Calculated properties

r2SCAN+D3(BJ) run on SiSe2 (#164) finished: energy relative to the C2221 structure = -38.68 meV/atom